formula	symmetry	case	functional	result
Ba2HfFeO6	Fm-3m	Cl substituting for O, 1 in 18	BEEF-vdW	density of states within about 0.4 eV of the Fermi level 0.328 states/eV per atom; spin polarisation near the Fermi level -76.43 %; net spin moment of the cell 11.1 μB; largest spin moment on one atom 2.951 μB
Mo₁₀Ta₂Ti₃W	Pmmm, #47	-	r2SCAN	formation energy -0.12 eV per atom
B₂CaO₆Sn	R-3, #148	-	evGW0@PBEsol	calculated band gap 6.79 eV
Au₁₂MgPd₃	P4/mmm, #123	-	optPBE-vdW	density of states within about 0.4 eV of the Fermi level 0.338 states/eV per atom